DFT results

Crystal  Space group  System  Theory  Remark  Result
ZrNbN2  P4/mmm, no. 123  -  DFT (r2SCAN)  -  calculated band gap 0.00 eV
NaAuO  Cmme, no. 67  -  DFT-PBEsol  doubtful  formation energy -0.74 eV/atom
In2GaAlO6  R3, no. 146  -  SevenNet-0 (machine-learned potential)  -  formation energy -1.97 eV/atom
BaSrTiRuO6  P4mm, no. 99  1 + 1 superlattice  DFT-PBE  doubtful: the k-mesh, or the interpolation on it, may be too coarse  spin polarisation near the Fermi level 2.08 %; largest spin moment on one atom 0.216 μB
InS  -  freestanding sheet, two layers, turned 180°, S over a hollow  RPBE  -  electron affinity 4.59 eV
HfTiSi2  P21/c, no. 14  2 + 2 superlattice  DFT (r2SCAN)  -  volume 15.9 Å³/atom
HfSiC2  P63mc, no. 186  -  PET-OMat-S (machine-learned potential)  -  volume 13.4 Å³/atom
YNiCo  Imma, no. 74  -  DFT (r2SCAN)  -  magnetic moment 0.34 μB/atom
ZnCdHg2S4  Pm, no. 6  2 + 2 superlattice  PW91  -  hole mass (harmonic mean over directions) 0.176 m_e
CsRbO2  Pmmn, no. 59  1 + 1 superlattice  DFT-PBEsol  -  electron effective mass 0.61 m_e
Li2TaNbO6  R3, no. 146  1 + 1 superlattice  AM05  -  volume 10.7 Å³/atom
PdPtAs4  P-1, no. 2  1 + 1 superlattice  DFT-PBE  -  volume 20.7 Å³/atom
Ir2Au3  Immm  -  MACE-MPA-0 (machine-learned potential)  -  shear modulus (Hill average) 44.86 GPa; Young's modulus (Hill average) 124.5 GPa; highest zone-centre vibration of the computed cell 143.0 cm⁻¹
CoNi3Al8  C2/m, no. 12  -  MACE-MPA-0 (machine-learned potential)  -  formation energy -0.42 eV/atom
ZnIn2S4  -  freestanding sheet, two layers, turned 180°, S over a deeper S  PBE+D3(BJ)  doubtful  density of states within about 0.2 eV of the Fermi level 0.110 states/eV per atom
CdHgZn2Se2Te2  Pm, no. 6  1 + 1 superlattice  DFT-PBEsol  -  mean distance from Hg to its 4 nearest neighbours 2.695 Å; mean distance from Cd to its 4 nearest neighbours 2.678 Å